Simulation summary

hydroxylated monoclinic HfO₂(1̄11) with terminal and bridging OH densities of 2.3 and 2.3 nm⁻² respectively, band of the bend of OH bonded to two Hf (the highest in wavenumber of 3 such; one mode per cell) at the reacting site after the step OH* + EtSH → SEt* + H2O, cell area 1.3 nm²
functional: PBEsol
remark: not checked against measurements; the product may have lower forms
IR intensity per cell with the field normal to the surface: 0.6 km/mol

(101) face of alpha-cristobalite SiO₂ carrying 4.9 hydroxyls per square nanometre as single silanols, C atom (bonded to 3 H and O; one of 4 alike) of intact adsorbed Hf(OMe)4, surface coverage 0.61 nm⁻²
functional: PBEsol ΔSCF on r2SCAN+rVV10 geometries
remark: its lab check passed, but had no case like this
BE(C 1s) relative to E_vac of the surface prior to adsorption (single-line experimental calibration): 291.32 eV